Computed values

orthorhombic CsCrPuS$_{3}$ (space group Cmcm, orthorhombic) by r²SCAN+rVV10 => net magnetization 1.50 μB per atom
orthorhombic Mg$_{2}$PdCuGa$_{4}$ (space group Amm2, orthorhombic) by r2SCAN meta-GGA => resistivity–mean free path product along the worst axis 22.0 ×10⁻¹⁶ Ω m²
tetragonal La$_{2}$CoPd$_{3}$As$_{4}$ (space group P$\bar{4}$m2, tetragonal) by r2SCAN meta-GGA (remark: metallic, and in good metals electrons carry most of the heat) => Pugh's ratio B/G 2.71, speed of sound (longitudinal) 4.52 km/s, transverse speed of sound 2.25 km/s, average elastic wave velocity v$_{m}$ 2.52 km/s, Debye characteristic temperature 280 K, κ$_{min}$ 0.70 W/mK
SrCaCuSi3 (space group Fmmm) by r2SCAN meta-GGA => G 55.3 GPa, Young modulus 131 GPa, Poisson coefficient 0.19, density ρ 3.56 g/cm^3, bulk modulus under hydrostatic loading 67.3 GPa, A^U 0.56
ZrTa2NbB4 (space group Pmm2) by r2SCAN meta-GGA => ε$_{2}$^inter(0.5 eV) 32, ε$_{2}$^inter(0.75 eV) 28, ε$_{2}$^inter(1 eV) 30, ε$_{2}$^inter(1.25 eV) 31, ε$_{2}$^inter(1.5 eV) 28, ε$_{2}$^inter(2 eV) 18
orthorhombic Y$_{2}$RhCu (space group Amm2, orthorhombic) by r2SCAN meta-GGA => bare conduction-electron plasma energy E$_{p}$ 4.20 eV, lowest of the three principal unscreened plasma energies 3.39 eV, energy of the lowest plasmon mode 11.99 eV, −ε$_{1}$/ε$_{2}$ at 633 nm 0.12, fraction of incident sunlight absorbed by an opaque specimen 41 %, VLT (10 nm film) 27 %
Rb2GaNp3O12 (space group R-3m) by r2SCAN meta-GGA => cell volume per atom 17.0 Å³/atom
monoclinic Cr$_{4}$Mn (space group C2/m, monoclinic) by r2SCAN meta-GGA => nearest-neighbour spacing d(Cr–Cr) 2.57 Å, nearest-neighbour spacing d(Mn–Mn) 2.60 Å